{"compound": "Cl substituting for Sc at the coincidence interface of Al3Sc(111) with O-terminated α-quartz SiO2(0001)", "system": "most stable site, one solute atom per 0.87 nm², matched at 3:4 surface cells, rotated by 30°, SiO2 strained by 1.7% and 1.7%", "method": "DFT-r2SCAN", "remark": "an idealized interface, with no sites tried inside the SiO2; the partner has distorted; a lower structure may exist", "nearest Sc neighbor distance of the Cl solute [Å]": 2.43, "nearest Al neighbor distance of the Cl solute [Å]": 2.45, "nearest O neighbor distance of the Cl solute [Å]": 2.84, "nearest Si neighbor distance of the Cl solute [Å]": 3.05, "Voronoi volume of the Cl solute [Å³]": 19.9}
{"compound": "Sb on N's site in free-standing monolayer h-BN", "method": "dielectric-dependent range-separated hybrid r2SCAN", "q at E_F = E_VBM + E_g/2 [e]": 0.00, "most positive stable charge state [e]": 1, "minimum stable charge state [e]": -1}
{"compound": "adsorbed N2O on bare amorphous InGaZnO4", "system": "adsorbed as the whole molecule, 0.86 per square nanometre", "method": "RPBE-D3//r2SCAN+rVV10", "remark": "not checked against measurements; one small patch, and a learned potential made the glass", "E_ad (negative values indicate attraction to the surface) [eV]": -0.43}
{"compound": "germanium dangling bond with two Ge neighbors and one O neighbor, near the interface between Ge(001) and GeO2", "system": "0.9 Å into the Ge from interface 1, total charge 0, reaction: Ge-H → bare Ge + H on a nearby anion", "method": "HISS", "remark": "one path at one site in one model; not checked against measurements", "barrier for the forward reaction [eV]": 1.01, "reverse energy barrier [eV]": 0.09, "reaction energy ΔE_r (E_FS − E_IS) [eV]": 0.92}
{"compound": "added Be atom in a-Si3N4", "system": "charge state 0, averaged over the lowest-energy site in each cell", "method": "HSE06 on r2SCAN geometries", "remark": "not checked against measurements; a learned potential made the glass; the guest binds to a flaw of the glass in some cells", "insertion energy relative to an isolated Be atom [eV]": -4.26}
{"compound": "isolated neutral Cu–Hg atom pair", "system": "lowest electronic state found, relative to the separated-atom limit", "method": "scalar-relativistic LDA", "remark": "not checked against measurements", "interatomic potential at 0.8 Å [eV]": 478.3, "interatomic potential at 0.9 Å [eV]": 292.9, "interatomic potential at 1 Å [eV]": 184.2, "interatomic potential at 1.1 Å [eV]": 117.3, "interatomic potential at 1.2 Å [eV]": 74.94, "interatomic potential at 1.3 Å [eV]": 47.61}
{"compound": "amorphous phosphosilicate with a 1:8 phosphorus-to-silicon atom ratio (represented by Si32P4O74)", "system": "one CH4 molecule, at the saddle point of the bottleneck found in one amorphous cell, encircled by 9 Si, 1 P and 10 O atoms, centered 2.12 Å from the closest unperturbed network atom, H and O making the closest contact at 2.07 Å", "method": "r2SCAN+rVV10", "remark": "the glass is a bond-switching model", "13th highest harmonic frequency of the guest (host atoms fixed) [cm-1]": 220, "14th highest harmonic frequency of the guest (host atoms fixed) [cm-1]": 210}
{"compound": "Ru(0001) surface with a monolayer of hydrogen adsorbed at fcc hollow sites", "system": "C atom (in C2H7N, which has no bond to the surface; bonded to 3 H and N; one of 2 alike) of reacted Sn(NMe2)4 (split into C6H18N3Sn (on Ru) and C2H7N (with H from the slab, with no bond to the surface)), at a coverage of 0.99/nm²", "method": "r2SCAN+rVV10", "remark": "other products may be lower", "length of the shortest carbon–hydrogen bond [Å]": 1.09, "longest C-H bond distance [Å]": 1.10, "interatomic distance between bonded C and N atoms [Å]": 1.46, "vertical offset Δz from the highest non-H atom of the pre-adsorption surface [Å]": 3.7}